DFT results

crystal; space group; system; method; remark; result
CoSi2; -; A step (close-packed, with a square microfacet) on the (111) surface, fluorite structure, unreconstructed, terrace ending in a whole Si-Co-Si layer, one layer high, from the vicinal (335) surface with terraces 11.9 Å wide, third lowest-energy edge termination in PBEsol at midway chemical potentials, whose least coordinated atom is Co with 4 neighbours, with 1 fewer Si atom per period than the crystal and its terraces would have, mean over the Si atoms with 9 neighbours within 2.76 Å; DFT-PBEsol; -; "outward relaxation perpendicular to the vicinal surface relative to the bulk-terminated position -0.07 Å; mean bond-length relaxation (d − d_bulk)/d_bulk -1.3 %"
WSi2; -; step along [1-10] on the (110) surface, C11b structure, unreconstructed, one layer high, from the vicinal (3 3 -2) surface with terraces 11.7 Å wide, second lowest-energy edge termination in PBEsol at midway chemical potentials, whose least coordinated atom is Si with 5 neighbours, stoichiometric, mean over the W atoms with 8 neighbours within 3.13 Å; DFT-PBEsol; -; "outward relaxation perpendicular to the vicinal surface relative to the bulk-terminated position -0.14 Å; mean bond-length relaxation (d − d_bulk)/d_bulk -1.5 %; centre of the occupied d band (εd − EF) -2.41 eV"
Al3Sc (scandium trialuminide); -; [11-2]-oriented open step edge on the (111) face, L12 structure, unreconstructed, one layer high, from the vicinal (132) surface with terraces 5.8 Å wide, second lowest-energy edge termination in PBEsol at midway chemical potentials, whose least coordinated atom is Al with 6 neighbours, with 0.33 fewer Sc atoms per period than the crystal and its terraces would have, mean over the Al atoms with 6 neighbours within 3.46 Å; DFT-PBEsol; -; "outward relaxation perpendicular to the vicinal surface relative to the bulk-terminated position -0.04 Å; mean bond-length relaxation (d − d_bulk)/d_bulk -2.0 %"
cubic MgO (magnesium oxide); Fm-3m; (311)-oriented surface, 16.4 Å slab cleaved between layers 0.63 Å apart to expose O and Mg on opposite faces, positions optimized in the 1×1 cell, oxygen lying 1.18 Å below the highest atom of the oxygen face; DFT-r2SCAN; may depend on the slab's thickness; "out-of-plane displacement Δz from the bulk site (positive outward) -0.03 Å; magnitude of the lateral shift from the unrelaxed bulk position 0.02 Å; net Bader charge -1.58 e; d_min(O-Mg) 2.024 Å; magnetic moment on the atom 0.10 Bohr magnetons"
cubic RuAl (ruthenium aluminide); Pm-3m; [011]-oriented step edge on the aluminum-terminated (100) face, unreconstructed, one layer high, from the vicinal (3 -1 1) surface with terraces 6.3 Å wide, third lowest-energy edge termination in PBEsol at midway chemical potentials, whose least coordinated atom is Al with 7 neighbours, with 1 fewer Al atom per period than the crystal and its terraces would have, for the Ru atom with 12 neighbours within 3.09 Å; DFT-PBEsol; -; "outward relaxation perpendicular to the vicinal surface relative to the bulk-terminated position 0.07 Å; mean bond-length relaxation (d − d_bulk)/d_bulk -0.3 %; centre of the occupied d band (εd − EF) -2.17 eV"
NiSi2; -; A step (close-packed, with a square microfacet) on the (111) surface, fluorite structure, unreconstructed, terrace ending in a whole Si-Ni-Si layer, one layer high, from the vicinal (113) surface with terraces 5.5 Å wide, second lowest-energy edge termination in PBEsol at midway chemical potentials, whose least coordinated atom is Si with 5 neighbours, with 1 more Si atom per period than the crystal and its terraces would have, for the Si atom with 8 neighbours within 2.80 Å; DFT-PBEsol; -; "outward relaxation perpendicular to the vicinal surface relative to the bulk-terminated position 0.07 Å; mean bond-length relaxation (d − d_bulk)/d_bulk 0.8 %"
cubic NiAl (nickel monoaluminide); Pm-3m; [011]-oriented step edge on the aluminum-terminated (100) face, unreconstructed single-layer step, from vicinal (3 -1 1) with terrace width 6.1 Å, most stable edge termination in PBEsol at midpoint chemical potentials, its lowest-coordinated atom being 7-fold coordinated Al, deficient by 1 Al per period relative to the bulk and terraces, for the 12-fold coordinated Al atom (2.98 Å cutoff); DFT-PBEsol; -; "outward relaxation perpendicular to the vicinal surface relative to the bulk-terminated position 0.12 Å; mean bond-length relaxation (d − d_bulk)/d_bulk 0.4 %"
Cu; Fm-3m; A step (close-packed, with a square microfacet) on the (111) surface, unreconstructed, one layer high, from the vicinal (557) surface with terraces 12.4 Å wide, for the Cu atom with 7 neighbours within 3.03 Å; DFT-PBEsol; -; "outward relaxation perpendicular to the vicinal surface relative to the bulk-terminated position -0.13 Å; mean bond-length relaxation (d − d_bulk)/d_bulk -1.8 %; centre of the occupied d band (εd − EF) -2.42 eV"
cubic TiN (titanium nitride); Fm-3m; kink in a step parallel to the [010] direction on the (100) facet, unreconstructed, from the vicinal (21 -1 5) surface with kinks 10.5 Å apart and terraces 8.8 Å wide, the sort of kink that has 0.5 more N atoms than the crystal and its terraces would have, mean over the Ti atoms with 5 neighbours within 2.53 Å; DFT-PBEsol; -; "outward relaxation perpendicular to the vicinal surface relative to the bulk-terminated position -0.14 Å; mean bond-length relaxation (d − d_bulk)/d_bulk -1.9 %; centre of the occupied d band (εd − EF) -3.61 eV"
orthorhombic HfSi2 (hafnium disilicide); Cmcm; (001)-oriented surface, C49 structure, axes c < a < b, 18.2 Å slab, relaxed in the 1×1 cell, cut between atomic planes 1.82 Å apart, with Hf and Si outermost on both sides, for the Si atom 0.20 Å below the outermost atom; DFT-r2SCAN; -; "out-of-plane displacement Δz from the bulk site (positive outward) -0.06 Å; magnitude of the lateral shift from the unrelaxed bulk position 0.03 Å; net Bader charge -0.59 e; closest Si–Si separation 2.483 Å"
Ta; Im-3m; step along [1-11] on the (110) surface, unreconstructed, one layer high, from the vicinal (4 3 -1) surface with terraces 9.4 Å wide, for the Ta atom with 12 neighbours within 3.41 Å; DFT-PBEsol; -; "outward relaxation perpendicular to the vicinal surface relative to the bulk-terminated position 0.05 Å; mean bond-length relaxation (d − d_bulk)/d_bulk -0.2 %; centre of the occupied d band (εd − EF) -1.65 eV"
cubic Mo (molybdenum); Im-3m; kink in a step parallel to the [1-11] direction on the (110) facet, non-reconstructed (11 7 -2) vicinal model, 7.2 Å between kinks, 8.6 Å terraces, Mo site with CN = 13 for r_cut = 3.25 Å; DFT-PBEsol; -; "outward relaxation perpendicular to the vicinal surface relative to the bulk-terminated position 0.02 Å; mean bond-length relaxation (d − d_bulk)/d_bulk -0.8 %; centre of the occupied d band (εd − EF) -2.94 eV"
cubic Ir (iridium); Fm-3m; (310)-oriented surface, slab t = 15.8 Å, (1×1) relaxed, layer spacing at cut d = 0.61 Å, Ir site 1.60 Å below top atom; DFT-r2SCAN; -; "out-of-plane displacement Δz from the bulk site (positive outward) 0.04 Å; magnitude of the lateral shift from the unrelaxed bulk position 0.01 Å; net Bader charge 0.04 e; closest Ir–Ir separation 2.583 Å"
MoSi2 (molybdenum disilicide); -; surface step with line direction [001] on the (110) plane, C11b structure, unreconstructed, one layer high, from the vicinal (210) surface with terraces 6.8 Å wide, mean over the Mo atoms with 8 neighbours within 3.13 Å; DFT-PBEsol; -; "outward relaxation perpendicular to the vicinal surface relative to the bulk-terminated position -0.08 Å; mean bond-length relaxation (d − d_bulk)/d_bulk -1.1 %; centre of the occupied d band (εd − EF) -2.33 eV"
hexagonal Ru (ruthenium); P63/mmc; ledge along [-12-10] characteristic of vicinal planes tilted towards (0001) from the (10-11) face, one-layer step derived from non-reconstructed vicinal (10-12), 6.0 Å terraces capped by a narrowly spaced plane pair, second most energetically favorable edge termination at the PBEsol level, its lowest-coordination site being Ru with 7 nearest neighbors, results for the Ru atom having 8 neighbors inside a 3.15 Å radius; DFT-PBEsol; -; "outward relaxation perpendicular to the vicinal surface relative to the bulk-terminated position -0.12 Å; mean bond-length relaxation (d − d_bulk)/d_bulk -1.6 %; centre of the occupied d band (εd − EF) -2.66 eV"
cubic Al (aluminum); Fm-3m; surface step with line direction [010] on the (100) plane, 6-fold coordinated Al atom (neighbors within 3.41 Å) on the stepped (301) surface with 6.0 Å wide terraces and unreconstructed single-layer steps; DFT-PBEsol; -; "outward relaxation perpendicular to the vicinal surface relative to the bulk-terminated position -0.15 Å; mean bond-length relaxation (d − d_bulk)/d_bulk -2.5 %"
monoclinic Ga2O3 (gallium oxide); C2/m; (001)-oriented surface, β-gallia-type structure, axes b < c < a, β = 104°, 17.0 Å slab, relaxed in the 1×1 cell, cut between atomic planes 0.71 Å apart, with O outermost on both sides, for the Ga atom 0.87 Å below the outermost atom; DFT-r2SCAN; may depend on the slab's thickness; "out-of-plane displacement Δz from the bulk site (positive outward) -0.29 Å; magnitude of the lateral shift from the unrelaxed bulk position 0.15 Å; net Bader charge 1.91 e; d_min(Ga-O) 1.789 Å"
cubic Rh (rhodium); Fm-3m; (111)-oriented surface, bulk cleaved between atomic layers separated by 2.19 Å, 15.4 Å slab, 1×1 in-plane cell, outermost Rh after relaxation; DFT-r2SCAN; -; "out-of-plane displacement Δz from the bulk site (positive outward) -0.06 Å; magnitude of the lateral shift from the unrelaxed bulk position 0.00 Å; net Bader charge -0.05 e; closest Rh–Rh separation 2.645 Å"
cubic SrTiO3 (strontium titanate); Pm-3m; (100)-oriented surface, cubic perovskite structure, 15.6 Å slab, relaxed in the 1×1 cell, cut between atomic planes 1.95 Å apart, with Sr and O outermost on one side and Ti and O on the other, on the side cut with Sr and O outermost, for the Sr atom 0.20 Å below the outermost atom; DFT-r2SCAN; "in r2SCAN the structure is unstable, or nearly so, even before it's strained; may depend on the slab's thickness"; "out-of-plane displacement Δz from the bulk site (positive outward) -0.20 Å; magnitude of the lateral shift from the unrelaxed bulk position 0.00 Å; net Bader charge 1.61 e; d_min(Sr-O) 2.622 Å"
LiNbO3; R3c; (11-20) surface, LiNbO3-type structure, 15.4 Å slab, relaxed in the 1×1 cell, a corrugated cut whose sides interlock by 0.73 Å, with O outermost on both sides, for the O atom 0.71 Å below the outermost atom; DFT-r2SCAN; a lower structure may be missing; "out-of-plane displacement Δz from the bulk site (positive outward) -0.08 Å; magnitude of the lateral shift from the unrelaxed bulk position 0.19 Å; net Bader charge -1.05 e; d_min(O-Nb) 1.75 Å"
orthorhombic TiSi2 (titanium disilicide); Fddd; (110)-oriented surface, C54 crystal indexed with b < a < c, cleaved between atomic layers separated by 0.72 Å, 16.5 Å slab ending in Si at top and bottom, after relaxation in the 1×1 cell, Si atom 2.29 Å deeper than the outermost atom; DFT-r2SCAN; r2SCAN probably overstates the clean faces' magnetism; "out-of-plane displacement Δz from the bulk site (positive outward) -0.16 Å; magnitude of the lateral shift from the unrelaxed bulk position 0.08 Å; net Bader charge -0.73 e; closest Si–Si separation 2.375 Å"